Calculated properties

DFT-PBEsol gives polar o-Hf0.5Zr0.5O2 with 6.25% of the cations replaced by Si ((111) film at 0% biaxial strain, one quasi-random Hf15Zr15Si2O64 cell, single domain, axis 1 the long one and 3 along the polarization as counted from fluorite) (remark: not checked against measurements) a stiffness matrix element C44 of 74 GPa, a stiffness matrix element C55 of 31 GPa and a stiffness matrix element C66 of 92 GPa.

r2SCAN+rVV10 predicts that polar o-HfO2 with 25% of the cations replaced by Ti (stress-free, one quasi-random Hf24Ti8O64 cell, single domain, axis 1 the long one and 3 along the polarization as counted from fluorite) (remark: not checked against measurements) has a stiffness matrix element C44 of 87 GPa, a stiffness matrix element C55 of 73 GPa and a stiffness matrix element C66 of 123 GPa.

r2SCAN+rVV10 predicts that polar orthorhombic (Pca21) Hf0.5Zr0.5O2 with Y on 6.25% of the cation sites, Sc on 6.25% of the cation sites and compensating vacancies on 3.12% of the O sites (stress-free, one quasi-random Hf14Zr14Y2Sc2O62 cell, single domain, axis 1 the long one and 3 along the polarization as counted from fluorite) (remark: not checked against measurements; the polar phase is strongly distorted) has a stiffness matrix element C44 of 62 GPa, a stiffness matrix element C55 of 46 GPa and a stiffness matrix element C66 of 81 GPa.

DFT (LDA) predicts that polar orthorhombic Hf0.5Zr0.5O2 (space group 29) with cation-site Gd at 6.25% and compensating O vacancies on 1.56% of the O sublattice (stress-free, one quasi-random Hf15Zr15Gd2O63 cell, single domain, axis 1 the long one and 3 along the polarization as counted from fluorite) (remark: not checked against measurements) has a stiffness matrix element C44 of 85 GPa, a stiffness matrix element C55 of 84 GPa and a stiffness matrix element C66 of 120 GPa.

DFT (r2SCAN) predicts that polar orthorhombic HfO2 (space group 29) with cation-site Sr at 3.12% and compensating O vacancies on 1.56% of the O sublattice ((111) film at 0% biaxial strain, one quasi-random Hf31SrO63 cell, single domain, axis 1 the long one and 3 along the polarization as counted from fluorite) (remark: not checked against measurements) has a stiffness matrix element C44 of 93 GPa, a stiffness matrix element C55 of 85 GPa and a stiffness matrix element C66 of 122 GPa.

DFT-PBEsol predicts that the polar Pca2₁ phase of ZrO2 with 12.5 cat.% Ga and 12.5 cat.% Ta (stress-free, one quasi-random Zr24Ga4Ta4O64 cell, single domain, axis 1 the long one and 3 along the polarization as counted from fluorite) (remark: not checked against measurements; linear only in small strains) has a stiffness matrix element C44 of 65 GPa, a stiffness matrix element C55 of 57 GPa and a stiffness matrix element C66 of 91 GPa.

DFT (LDA) predicts that the polar Pca2₁ phase of ZrO2 with 6.25 cat.% Lu and 6.25 cat.% Ta (stress-free, one quasi-random Zr28Lu2Ta2O64 cell, single domain, axis 1 the long one and 3 along the polarization as counted from fluorite) (remark: not checked against measurements) has a stiffness matrix element C44 of 86 GPa, a stiffness matrix element C55 of 93 GPa and a stiffness matrix element C66 of 130 GPa.

DFT (r2SCAN) predicts that polar orthorhombic (Pca21) HfO2 with La on 6.25% of the cation sites and compensating vacancies on 1.56% of the O sites ((001) film at -2% biaxial strain, one quasi-random Hf30La2O63 cell, single domain, axis 1 the long one and 3 along the polarization as counted from fluorite) (remark: not checked against measurements) has a stiffness matrix element C44 of 94 GPa, a stiffness matrix element C55 of 91 GPa and a stiffness matrix element C66 of 133 GPa.